Relaxed structures from a DFT study of interstitial Li at the 90° Shockley partial in Si (Fd-3m)

They can include metastable forms and reference structures, such as a clean host or a free molecule. Learned potentials proposed many of the starting structures, and made any amorphous part.

The defect in the dipole's cell (LiSi576, charge +1), relaxed in r2SCAN:
577
Lattice="18.8602 -18.9094 0.0129 21.0645 18.9094 -0.0214 0 0 15.3992" pbc="T T T"
Si 19.646 -16.149 0.021
Si 21.833 -15.347 0.02
Si 15.075 -12.992 0.017
Si 21.74 -12.99 0.014
Si 17.297 -12.199 0.018
Si 23.925 -12.161 0.013
Si 10.55 -9.862 0.016
Si 17.263 -9.834 0.013
Si 23.899 -9.82 0.009
Si 19.489 -9.051 0.012
Si 19.518 -6.691 0.012
Si 26.125 -6.701 0.001
Si 8.259 -5.883 0.01
Si 15.07 -5.895 0.006
Si 21.746 -5.902 0.009
Si 28.338 -5.936 0.023
Si 28.379 -3.591 0.033
Si 15.167 -3.529 0.004
Si 21.849 -3.543 0.009
Si 3.682 -2.758 0.021
Si 17.441 -2.755 0.005
Si 24.084 -2.755 0.002
Si 17.736 -0.406 0.014
Si 1.088 0.397 0.034
Si 19.974 0.399 -0.004
Si 20.257 2.748 0.006
Si 34.023 2.709 0.02
Si 7.341 2.79 0.002
Si 13.744 2.895 0.017
Si 22.506 3.545 0.007
Si 15.953 3.606 0.007
Si 36.232 3.554 0.008
Si 29.362 5.834 0.021
Si 16.015 5.941 0.009
Si 22.615 5.903 0.004
Si 31.61 6.645 0.002
Si 18.225 6.711 0.003
Si 24.859 6.679 0.008
Si 24.892 9.046 0.004
Si 11.643 9.061 -0.009
Si 18.248 9.057 0.005
Si 13.848 9.824 0.025
Si 20.456 9.848 -0.001
Si 27.127 9.829 0.015
Si 20.424 12.203 -0.002
Si 27.103 12.204 0.002
Si 16.02 12.94 -0.012
Si 22.632 12.994 -0.004
Si 22.539 15.352 -0.005
Si 18.106 16.131 -0.009
Si 3.353 -0.399 0.082
Si 7.631 0.427 0.072
Si 29.32 3.437 0.059
Si 13.826 12.157 0.058
Si 30.595 -2.868 0.158
Si 13.349 0.613 0.263
Si 31.141 -0.634 0.689
Si 11.135 0.616 1.254
Si 33.35 -0.61 1.668
Si 11.72 -3.423 1.806
Si 10.579 2.867 1.76
Si 16.329 -16.145 1.944
Si 18.529 -15.343 1.945
Si 18.426 -12.986 1.94
Si 25.025 -12.96 1.923
Si 13.899 -12.252 1.94
Si 20.633 -12.196 1.937
Si 13.894 -9.86 1.931
Si 20.598 -9.841 1.934
Si 27.186 -9.821 1.907
Si 16.134 -9.06 1.94
Si 29.404 -9.098 1.926
Si 9.431 -9.04 1.943
Si 22.806 -9.042 1.935
Si 29.399 -6.778 1.933
Si 16.166 -6.684 1.942
Si 22.833 -6.692 1.933
Si 9.435 -6.636 1.93
Si 18.413 -5.906 1.938
Si 25.048 -5.911 1.926
Si 11.687 -5.823 1.869
Si 25.137 -3.559 1.929
Si 4.835 -3.535 1.95
Si 18.516 -3.543 1.941
Si 33.75 -2.901 1.931
Si 20.768 -2.751 1.931
Si 14.057 -2.7 1.908
Si 21.042 -0.4 1.914
Si 27.607 -0.432 1.886
Si 23.314 0.391 1.865
Si 37.71 0.404 1.916
Si 23.617 2.74 1.919
Si 4.078 2.76 1.935
Si 16.965 2.756 1.937
Si 32.734 3.39 1.933
Si 19.191 3.548 1.933
Si 25.91 3.492 1.918
Si 6.228 3.608 1.905
Si 12.712 3.73 1.921
Si 32.723 5.804 1.922
Si 19.296 5.903 1.93
Si 25.986 5.869 1.921
Si 12.735 6.037 1.931
Si 14.949 6.739 1.935
Si 21.52 6.698 1.929
Si 8.343 6.766 1.862
Si 28.267 9.03 1.937
Si 14.953 9.066 1.946
Si 21.555 9.057 1.927
Si 17.152 9.848 1.929
Si 23.78 9.846 1.926
Si 17.117 12.191 1.928
Si 23.756 12.21 1.924
Si 19.309 12.987 1.923
Si 25.979 13.008 1.927
Si 19.213 15.337 1.916
Si 21.398 16.142 1.916
Si 21.082 18.5 1.926
Si 31.592 -6.016 2.022
Si 27.354 -2.789 1.959
Si 7.058 -2.706 1.957
Si 14.529 -0.372 2.01
Si 4.482 0.414 2.002
Si 16.746 0.402 1.961
Si 30.387 2.644 2.032
Si 28.248 6.63 1.961
Si 31.577 -3.692 2.093
Si 6.794 -0.34 2.108
Si 29.802 0.341 2.326
Si 11.234 -0.342 3.462
Si 34.258 0.339 3.683
Si 9.469 3.683 3.695
Si 26.089 -9.071 3.839
Si 12.777 -9.03 3.847
Si 12.792 -6.63 3.825
Si 24.072 -2.76 3.848
Si 10.659 -2.648 3.754
Si 24.291 -0.406 3.824
Si 36.569 -0.419 3.786
Si 1.103 0.404 3.846
Si 26.508 0.369 3.776
Si 33.991 2.705 3.828
Si 13.685 2.783 3.828
Si 22.52 3.541 3.844
Si 36.214 3.535 3.836
Si 22.627 5.905 3.847
Si 9.45 6.007 3.764
Si 24.873 6.684 3.843
Si 24.91 9.06 3.846
Si 20.413 12.194 3.849
Si 27.147 12.252 3.847
Si 22.62 12.984 3.847
Si 22.52 15.341 3.841
Si 18.11 16.144 3.839
Si 19.65 -16.146 3.869
Si 21.835 -15.342 3.871
Si 15.067 -13.009 3.859
Si 21.736 -12.991 3.863
Si 17.291 -12.211 3.862
Si 23.928 -12.194 3.858
Si 10.548 -9.869 3.863
Si 23.89 -9.852 3.856
Si 17.263 -9.847 3.859
Si 19.489 -9.06 3.858
Si 19.52 -6.7 3.857
Si 26.091 -6.744 3.85
Si 28.306 -6.044 3.854
Si 15.054 -5.869 3.864
Si 21.744 -5.905 3.856
Si 8.323 -5.804 3.864
Si 28.329 -3.737 3.864
Si 21.846 -3.55 3.852
Si 34.82 -3.614 3.882
Si 15.127 -3.492 3.87
Si 8.311 -3.389 3.854
Si 3.656 -2.767 3.865
Si 17.42 -2.742 3.866
Si 3.336 -0.407 3.87
Si 17.721 -0.393 3.922
Si 13.43 0.426 3.901
Si 19.992 0.397 3.872
Si 20.27 2.749 3.854
Si 26.982 2.697 3.876
Si 7.296 2.892 3.857
Si 15.901 3.555 3.857
Si 29.356 5.823 3.914
Si 15.992 5.906 3.859
Si 31.607 6.637 3.855
Si 18.207 6.69 3.853
Si 11.642 6.772 3.852
Si 18.236 9.04 3.851
Si 11.638 9.092 3.859
Si 13.856 9.814 3.878
Si 20.444 9.838 3.852
Si 27.149 9.86 3.854
Si 13.842 12.136 3.911
Si 16.019 12.954 3.863
Si 30.462 -2.874 4.025
Si 29.318 3.424 3.974
Si 7.705 0.602 4.124
Si 29.905 -0.624 4.531
Si 9.908 0.607 5.124
Si 27.691 -0.619 5.52
Si 10.446 2.851 5.628
Si 11.71 -3.434 5.739
Si 33.415 -0.434 5.715
Si 37.7 0.396 5.704
Si 8.357 6.747 5.714
Si 21.105 18.508 5.743
Si 16.303 -16.155 5.785
Si 18.511 -15.355 5.792
Si 18.415 -12.996 5.79
Si 25.024 -12.945 5.796
Si 13.942 -12.203 5.783
Si 20.624 -12.207 5.789
Si 20.587 -9.852 5.786
Si 13.916 -9.828 5.77
Si 27.194 -9.83 5.76
Si 22.795 -9.06 5.78
Si 29.399 -9.067 5.794
Si 9.429 -9.047 5.789
Si 16.151 -9.046 5.781
Si 16.18 -6.679 5.778
Si 22.815 -6.715 5.782
Si 29.396 -6.745 5.802
Si 9.434 -6.645 5.786
Si 31.601 -6.005 5.844
Si 18.425 -5.905 5.781
Si 25.026 -5.946 5.775
Si 11.681 -5.831 5.763
Si 4.82 -3.552 5.78
Si 25.085 -3.611 5.777
Si 18.53 -3.546 5.779
Si 27.295 -2.9 5.767
Si 20.78 -2.751 5.779
Si 33.704 -2.796 5.784
Si 7.028 -2.709 5.771
Si 14.017 -2.695 5.818
Si 21.06 -0.402 5.79
Si 4.32 0.408 5.821
Si 16.587 0.408 5.845
Si 23.298 0.404 5.77
Si 4.082 2.772 5.782
Si 16.953 2.75 5.784
Si 23.595 2.753 5.779
Si 19.188 3.54 5.776
Si 25.868 3.529 5.777
Si 32.86 3.513 5.782
Si 6.238 3.63 5.8
Si 12.658 3.584 5.754
Si 12.703 5.929 5.762
Si 19.294 5.899 5.777
Si 25.97 5.894 5.779
Si 32.786 5.885 5.774
Si 14.915 6.695 5.785
Si 21.522 6.689 5.773
Si 28.225 6.667 5.806
Si 14.937 9.035 5.8
Si 21.555 9.049 5.773
Si 28.258 9.052 5.786
Si 17.143 9.817 5.778
Si 23.78 9.834 5.772
Si 17.12 12.159 5.774
Si 23.751 12.198 5.768
Si 19.306 12.986 5.772
Si 25.972 12.992 5.77
Si 19.218 15.343 5.766
Si 21.405 16.146 5.767
Si 31.579 -3.682 5.895
Si 6.528 -0.375 5.883
Si 14.265 -0.333 5.947
Si 30.639 2.678 5.877
Si 31.232 0.372 6.167
Si 9.814 -0.373 7.309
Si 26.765 0.331 7.53
Si 10.408 -2.681 7.596
Si 24.443 -0.413 7.638
Si 34.522 0.375 7.599
Si 9.465 3.675 7.587
Si 9.442 5.998 7.641
Si 19.646 -16.149 7.716
Si 21.833 -15.347 7.718
Si 15.075 -12.992 7.713
Si 21.74 -12.99 7.713
Si 17.296 -12.199 7.716
Si 23.925 -12.161 7.712
Si 10.55 -9.862 7.717
Si 17.263 -9.834 7.712
Si 23.899 -9.82 7.708
Si 12.786 -9.051 7.697
Si 19.489 -9.051 7.711
Si 26.107 -9.04 7.685
Si 12.814 -6.665 7.675
Si 19.518 -6.691 7.711
Si 26.126 -6.7 7.7
Si 8.259 -5.883 7.71
Si 15.07 -5.895 7.705
Si 21.746 -5.903 7.708
Si 28.339 -5.935 7.722
Si 28.382 -3.59 7.728
Si 34.808 -3.631 7.686
Si 8.185 -3.51 7.698
Si 15.167 -3.529 7.704
Si 21.848 -3.544 7.708
Si 3.682 -2.758 7.72
Si 17.441 -2.755 7.704
Si 24.083 -2.755 7.699
Si 17.737 -0.406 7.713
Si 36.729 -0.414 7.662
Si 1.088 0.397 7.727
Si 19.975 0.399 7.694
Si 20.257 2.748 7.705
Si 27.014 2.691 7.664
Si 34.023 2.707 7.705
Si 7.341 2.79 7.701
Si 13.744 2.895 7.716
Si 29.318 3.441 7.713
Si 22.507 3.545 7.705
Si 15.953 3.606 7.707
Si 36.231 3.554 7.702
Si 29.36 5.838 7.718
Si 16.015 5.941 7.709
Si 22.615 5.903 7.704
Si 31.609 6.645 7.696
Si 11.646 6.739 7.683
Si 18.225 6.711 7.703
Si 24.859 6.679 7.706
Si 24.892 9.046 7.703
Si 11.643 9.061 7.69
Si 18.248 9.057 7.705
Si 13.849 9.824 7.725
Si 20.456 9.848 7.698
Si 27.127 9.828 7.714
Si 20.423 12.203 7.695
Si 27.103 12.204 7.701
Si 16.019 12.942 7.691
Si 22.632 12.994 7.695
Si 22.539 15.352 7.692
Si 18.106 16.131 7.689
Si 3.352 -0.399 7.78
Si 7.63 0.427 7.771
Si 13.827 12.157 7.757
Si 30.597 -2.861 7.854
Si 13.349 0.613 7.963
Si 31.132 -0.613 8.35
Si 11.135 0.616 8.954
Si 33.347 -0.602 9.361
Si 11.72 -3.423 9.505
Si 10.579 2.867 9.459
Si 16.338 -16.145 9.632
Si 18.536 -15.341 9.642
Si 18.427 -12.985 9.637
Si 25.025 -12.959 9.622
Si 13.9 -12.253 9.636
Si 20.634 -12.196 9.636
Si 13.893 -9.859 9.63
Si 20.598 -9.841 9.633
Si 27.187 -9.82 9.607
Si 16.134 -9.061 9.639
Si 29.405 -9.098 9.626
Si 9.43 -9.04 9.642
Si 22.806 -9.043 9.634
Si 29.399 -6.778 9.632
Si 16.166 -6.685 9.641
Si 22.831 -6.694 9.632
Si 9.435 -6.635 9.63
Si 18.413 -5.907 9.637
Si 25.047 -5.914 9.625
Si 11.687 -5.823 9.569
Si 25.13 -3.563 9.627
Si 4.835 -3.535 9.648
Si 18.516 -3.543 9.64
Si 33.747 -2.896 9.633
Si 20.767 -2.752 9.63
Si 14.057 -2.7 9.608
Si 21.041 -0.4 9.612
Si 27.563 -0.444 9.585
Si 23.312 0.391 9.562
Si 37.723 0.405 9.604
Si 23.616 2.739 9.618
Si 4.078 2.76 9.633
Si 16.966 2.756 9.636
Si 32.742 3.393 9.62
Si 19.192 3.547 9.633
Si 25.909 3.493 9.613
Si 6.229 3.608 9.605
Si 12.712 3.73 9.621
Si 32.719 5.812 9.624
Si 19.296 5.902 9.629
Si 25.985 5.869 9.62
Si 12.735 6.037 9.63
Si 14.949 6.739 9.635
Si 21.52 6.698 9.628
Si 8.343 6.767 9.562
Si 28.267 9.03 9.638
Si 14.954 9.066 9.645
Si 21.555 9.057 9.626
Si 17.152 9.847 9.629
Si 23.78 9.846 9.625
Si 17.118 12.19 9.627
Si 23.756 12.21 9.623
Si 19.311 12.984 9.622
Si 25.979 13.008 9.626
Si 19.217 15.334 9.611
Si 21.401 16.141 9.615
Si 21.092 18.5 9.625
Si 31.593 -6.015 9.72
Si 27.348 -2.802 9.656
Si 7.058 -2.706 9.656
Si 14.529 -0.372 9.709
Si 4.482 0.414 9.7
Si 16.746 0.402 9.661
Si 30.346 2.664 9.708
Si 28.247 6.629 9.659
Si 31.575 -3.69 9.786
Si 6.794 -0.34 9.807
Si 29.758 0.326 9.98
Si 11.234 -0.341 11.162
Si 34.325 0.33 11.388
Li 31.839 1.171 11.428
Si 9.469 3.683 11.395
Si 26.089 -9.072 11.539
Si 12.777 -9.03 11.547
Si 12.792 -6.63 11.525
Si 24.07 -2.762 11.548
Si 10.659 -2.648 11.453
Si 24.278 -0.407 11.525
Si 36.621 -0.431 11.489
Si 1.108 0.405 11.546
Si 26.493 0.373 11.481
Si 34.032 2.73 11.527
Si 13.685 2.783 11.527
Si 22.52 3.541 11.544
Si 36.254 3.546 11.535
Si 22.626 5.905 11.547
Si 9.45 6.008 11.464
Si 24.873 6.684 11.543
Si 24.909 9.06 11.545
Si 20.415 12.193 11.548
Si 27.147 12.252 11.546
Si 22.622 12.983 11.546
Si 22.522 15.34 11.541
Si 18.117 16.129 11.539
Si 19.653 -16.146 11.569
Si 21.837 -15.341 11.57
Si 15.07 -13 11.558
Si 21.736 -12.991 11.562
Si 17.296 -12.209 11.561
Si 23.928 -12.194 11.557
Si 10.547 -9.865 11.563
Si 23.89 -9.851 11.555
Si 17.264 -9.845 11.559
Si 19.489 -9.059 11.558
Si 19.52 -6.7 11.557
Si 26.09 -6.745 11.55
Si 28.306 -6.046 11.554
Si 15.054 -5.869 11.564
Si 21.744 -5.906 11.556
Si 8.322 -5.803 11.564
Si 28.324 -3.74 11.565
Si 21.844 -3.551 11.552
Si 34.819 -3.612 11.58
Si 15.126 -3.492 11.569
Si 8.311 -3.388 11.554
Si 3.657 -2.767 11.564
Si 17.42 -2.742 11.566
Si 3.339 -0.407 11.57
Si 17.721 -0.393 11.621
Si 13.43 0.426 11.601
Si 19.992 0.397 11.572
Si 20.27 2.748 11.554
Si 26.973 2.698 11.578
Si 7.296 2.893 11.556
Si 15.901 3.554 11.557
Si 29.355 5.827 11.617
Si 15.992 5.906 11.559
Si 31.605 6.639 11.557
Si 18.207 6.689 11.552
Si 11.643 6.772 11.552
Si 18.237 9.039 11.55
Si 11.638 9.092 11.559
Si 13.856 9.815 11.578
Si 20.445 9.837 11.552
Si 27.149 9.86 11.554
Si 13.842 12.138 11.61
Si 16.02 12.954 11.562
Si 30.46 -2.883 11.72
Si 29.311 3.425 11.682
Si 7.705 0.603 11.823
Si 29.876 -0.641 12.232
Si 9.908 0.607 12.824
Si 27.667 -0.615 13.227
Si 10.446 2.851 13.328
Si 11.71 -3.434 13.439
Si 33.418 -0.433 13.418
Si 37.714 0.398 13.418
Si 8.357 6.747 13.414
Si 21.115 18.507 13.446
Si 16.312 -16.154 13.496
Si 18.519 -15.353 13.494
Si 18.417 -12.995 13.491
Si 25.024 -12.945 13.496
Si 13.944 -12.204 13.485
Si 20.626 -12.206 13.489
Si 20.588 -9.851 13.486
Si 13.915 -9.828 13.47
Si 27.194 -9.83 13.46
Si 22.796 -9.06 13.48
Si 29.4 -9.068 13.494
Si 9.428 -9.046 13.49
Si 16.152 -9.047 13.482
Si 16.18 -6.679 13.478
Si 22.815 -6.714 13.482
Si 29.396 -6.746 13.502
Si 9.434 -6.644 13.486
Si 31.6 -6.005 13.542
Si 18.425 -5.905 13.481
Si 25.026 -5.946 13.476
Si 11.681 -5.831 13.463
Si 4.82 -3.552 13.48
Si 25.083 -3.61 13.478
Si 18.53 -3.547 13.479
Si 27.295 -2.902 13.47
Si 20.779 -2.751 13.479
Si 33.702 -2.798 13.482
Si 7.028 -2.709 13.471
Si 14.017 -2.695 13.518
Si 21.058 -0.402 13.491
Si 4.32 0.408 13.522
Si 16.588 0.408 13.545
Si 23.295 0.404 13.474
Si 16.953 2.75 13.484
Si 4.082 2.772 13.483
Si 23.594 2.753 13.48
Si 19.188 3.54 13.476
Si 25.866 3.53 13.482
Si 32.868 3.514 13.492
Si 6.238 3.63 13.5
Si 12.658 3.584 13.454
Si 12.703 5.929 13.462
Si 19.294 5.899 13.476
Si 25.969 5.896 13.48
Si 32.785 5.889 13.473
Si 14.915 6.695 13.484
Si 21.522 6.688 13.473
Si 28.224 6.666 13.511
Si 14.937 9.035 13.499
Si 21.555 9.049 13.473
Si 28.257 9.052 13.487
Si 17.144 9.816 13.476
Si 23.78 9.833 13.472
Si 17.122 12.157 13.473
Si 23.751 12.198 13.468
Si 19.307 12.983 13.472
Si 25.972 12.993 13.47
Si 19.222 15.34 13.471
Si 21.408 16.144 13.468
Si 31.577 -3.682 13.595
Si 6.528 -0.374 13.583
Si 14.265 -0.333 13.646
Si 30.635 2.686 13.605
Si 31.203 0.349 13.904
Si 9.814 -0.373 15.009
Si 26.766 0.333 15.246
Si 10.408 -2.681 15.296
Si 24.444 -0.412 15.341
Si 34.519 0.376 15.306
Si 9.465 3.675 15.287
Si 9.442 5.998 15.341
Si 12.786 -9.051 15.398
Si 26.106 -9.04 15.385
Si 12.814 -6.665 15.374
Si 34.809 -3.633 15.385
Si 8.185 -3.51 15.398
Si 36.727 -0.414 15.365
Si 27.015 2.693 15.367
Si 11.646 6.739 15.382
